| crystal | symmetry | system | functional | remark | substitution energy E<sub>sub</sub> [eV] |
|---|---|---|---|---|---|
| monoclinic Ga<sub>6</sub>P<sub>5</sub>Sb | Cm | gallium-site cadmium (site 1 of 4), 1/18 substitution | DFT-LDA | doubtful: it includes the strain energy of another functional's geometry | 0.99 |